Within hybrid DFT (HSE06), NpPdI6 in No. 12 is found to have a calculated band gap Eg of 1.6 eV.
Within DFT (r2SCAN), K4P2O6·4H2O in Cc is found to have a calculated direct gap Eg^dir of 5.22 eV.
AgNi4Se8 in F-43m was studied in DFT (r2SCAN), where its ⟨q_Bader⟩(Ag) equals 0.30 e, its ⟨q_Bader⟩(Ni) equals 0.52 e and its ⟨q_Bader⟩(Se) equals -0.30 e.
Within DFT (r2SCAN), millerite (NiS) in R3m is found to have a ⟨q_Bader⟩(Ni) of 0.60 e and a ⟨q_Bader⟩(S) of -0.60 e.